With PBEsol, we obtain for InS (Pnnm, no. 58) (ε_biax = +1% in the (100) plane, all other strains zero) a min. optical phonon freq. at Γ (imag. as negative) of 41.83 cm-1, a ⟨ε∞⟩ of 10.40 and a directionally averaged long-wavelength refractive index of 3.225.

With r2SCAN, we obtain for PbBe7S5Se3 (P3m1, no. 156) (remark: doubtful: differences from other cells or methods may come from unequal k-meshes, smearings or other settings) a min. optical phonon freq. at Γ (imag. as negative) of -39.12 cm-1.